Calculated properties

When a C atom (in C5H14InO; bonded to 3 H and C; one of 2 alike) of reacted InMe2(OiPr) (turned into C5H14InO (with H from the slab, on O)) on OH-terminated α-cristobalite SiO2(101) bearing 4.9 single Si–OH groups per square nanometer (at a coverage of 0.61/nm²) is calculated with PBEsol ΔSCF on r2SCAN+rVV10 geometries (remark: not checked against measurements; other products may be lower), the core-level C 1s binding-energy shift (relative to C bonded to 3 H and C in gaseous InMe2(OiPr)) is 0.72 eV.